BaSeS in Cc, (010) surface, 7.4 Å film
functional: DFT-PBE
surface energy: 0.5 J/m²